Calculated properties

Calculations on perovskite PrRhO3 (temperature: 300) with r²SCAN+rVV10 yield a LTC in the direction of easiest heat flow at 300 K from the phonon Boltzmann equation at the r2SCAN level of 8.39 W m⁻¹ K⁻¹, an average lattice thermal conductivity κ_L at 300 K without isotope scattering (Boltzmann transport equation, r2SCAN) of 7.89 W m⁻¹ K⁻¹, a τ_4ph⁻¹/τ_tot⁻¹ for heat-carrying modes (r2SCAN-BTE, T = 300 K) of 6.0 %, a cutoff MFP giving half of the total lattice thermal conductivity at 300 K by the BTE with the r2SCAN meta-GGA of 28.6 nm, a lattice thermal conductivity along the a axis at 300 K from the Boltzmann transport equation with r2SCAN of 8.39 W m⁻¹ K⁻¹ and a BTE-calculated b-direction phonon thermal conductivity κ_ph at 300 K in r2SCAN of 7.40 W m⁻¹ K⁻¹.
With DFT-PBEsol, we obtain for the (02-21) rhombohedral Mg2Rh3Sb surface in R-3m a vacuum work function of 4.42 eV.
Calculations on Sb6Te2Se in P-3m1 with r²SCAN+rVV10 yield a density ρ of 5.92 g/cm³, an energy relative to competing phases of 30 meV/atom, a cohesive energy of 2.78 eV/atom and a density of states at the Fermi level of 0.05 per eV per atom.
With DFT-r2SCAN, we obtain for KZnGa3P4 in P3m1 a bulk elastic modulus of 61 GPa.
Calculations on rhombohedral PbPt4Rh3O8 in R-3m with r²SCAN, harmonic yield a lowest zone-center optical phonon frequency from r2SCAN (imaginary modes shown as negative) of 49 cm⁻¹, a r2SCAN frequency of the highest-lying Γ phonon before the LO-TO correction of 669 cm⁻¹, a lowest r2SCAN vibrational frequency among modes that double the unit cell (negative for an imaginary mode) of 13 cm⁻¹, a r²SCAN minimum phonon frequency (negative if imaginary, otherwise set to 0) of 0 cm⁻¹, a maximum phonon wavenumber at the r2SCAN level of 682 cm⁻¹ and a centre of gravity of the r²SCAN vibrational density of states of 341 cm⁻¹.
With PBE0, we obtain for AcZrNbO6 in P-31c a high-frequency dielectric constant of 3.92, a minimum optical phonon frequency at q = 0 of 72 cm⁻¹ and a highest phonon frequency at Γ with the non-analytical term correction of 735 cm⁻¹.
With DFT-r2SCAN, we obtain for tetragonal Rh13Ag3In14 in P4/mmm a ΔE_f of -0.44 eV/atom.
With DFT-r2SCAN, we obtain for rhombohedral Hf3O in R-3c a ΔE_f of -1.49 eV/atom.
Calculations on PbGd2S4 in I-42d with DFT-HSE06 yield a net magnetization of 0.00 μB/atom.
Calculations on rhombohedral ZnGa2GeO6 in R3 with DFT-r2SCAN yield a bulk elastic modulus of 226 GPa.
Calculations on tetragonal Be5PoTe4 in I-4 with r²SCAN+rVV10 yield a shear modulus μ of 41 GPa and a modulus of elasticity of 101 GPa.
Calculations on hexagonal CrB4O6N in P63/m with r²SCAN+U (remark: without scattering by spins) yield an a-axis lattice thermal conductivity κ_lat at 300 K (r2SCAN+U, phonon BTE) of 23.24 W m⁻¹ K⁻¹, a lattice thermal conductivity along the b axis at 300 K (BTE, r2SCAN+U) of 23.24 W m⁻¹ K⁻¹, a lattice thermal conductivity along the c axis at 300 K (BTE, r2SCAN+U) of 21.66 W m⁻¹ K⁻¹, a largest eigenvalue of κ_lat (r2SCAN+U, phonon BTE, T = 300 K) of 23.24 W m⁻¹ K⁻¹ and an orientation-averaged κ_ph at 300 K with all elements monoisotopic (Boltzmann transport, r2SCAN with a Hubbard U correction) of 23.18 W m⁻¹ K⁻¹.
Calculations on the (112) tetragonal LiZnGeTaN4 surface in I-4 with DFT-r2SCAN (remark: may be polar) yield a surface energy γ of 1.99 J m-2.
With DFT-HSE06, we obtain for monoclinic SrLu3AlSiO9 in P21/c a calculated E_gap of 5.91 eV.
Calculations on Ge9Si in R3m with DFT-HSE06 yield a calculated smallest direct band-gap energy E_g,dir of 0.89 eV.
Calculations on the (0001) rhombohedral CdHfS3 surface in R-3 with DFT-r2SCAN yield a surface energy γ of 0.17 J m-2.